Computed values

Compound  Space group  System  Functional  Mean ε_trans [%]
Au3 Hf2 Rh1  P4mm  uniaxially strained by +1% along [110]  r2SCAN  -0.228
CdI2-type titanium(IV) telluride  -  uniaxially strained by +1.5% along [1-100]  r2SCAN+D3(BJ)  -0.371